Calculated properties

amorphous SiBCN with 8% H (modelled as Si28B24N54C8H10), reaction Si-C + NH3 → Si-NH2 + H-C of one molecule with one Si-C bond, at one 1.93 Å bond picked for a low transition state, with the attacked Si bonded to 3 N and 1 C, and the leaving C to 2 B and 2 Si at angles of 95°, 112° and 129° to the bond / PBE0-D3(BJ) on r2SCAN+rVV10 geometries (remark: the glass is a bond-switching model; this glass's gap and easiest reactions may be those of defects) / calculated band gap E$_{g}$ at Γ of the pristine host (no molecule present): 4.30 eV / calculated supercell band gap at Γ with the unreacted molecule nearby: 4.26 eV / calculated zone-centre energy gap of the cell at the reaction's saddle point: 3.89 eV / calculated Γ–Γ gap of the periodic cell in the product configuration: 4.27 eV
vitreous Ta$_{2}$O$_{5}$, reaction Ta-O + NH3 → Ta-NH2 + H-O of one molecule with one Ta-O bond, for one representative 2.02 Å Ta–O bond, attacked Ta coordinated by 6 O, leaving O by 2 Ta, Ta–O–Ta angle 167° / PBE0-D3(BJ) on r2SCAN+rVV10 geometries (remark: a learned potential made the glass; the attacked bond doesn't fully break) / calculated Γ–Γ gap of the periodic cell in the product configuration: 5.40 eV
amorphous MgSiO3, reaction Mg-O + H2O → Mg-OH + H-O of one molecule with one Mg-O bond, at one 3.04 Å bond picked as typical, with the attacked Mg bonded to 5 O, and the leaving O to 2 Si at angles of 77° and 149° to the bond / r2SCAN+rVV10 (remark: a learned potential made the glass; the attacked bond doesn't fully break) / calculated zone-centre energy gap of the cell at the reaction's saddle point: 4.22 eV / calculated Γ–Γ gap of the periodic cell in the product configuration: 4.18 eV
borophosphosilicate glass with three B and two P to 14 Si (modelled as Si28B6P4O75), reaction B-O + HCl → B-Cl + H-O of one molecule with one B-O bond, at one 1.35 Å bond picked as typical, with the attacked B bonded to 3 O, and the leaving O to 1 B and 1 Si at an angle of 142° to the bond / PBE0-D3(BJ) on r2SCAN+rVV10 geometries (remark: the glass is a bond-switching model; the highest of 2 saddles) / calculated zone-centre energy gap of the cell at the reaction's saddle point: 7.51 eV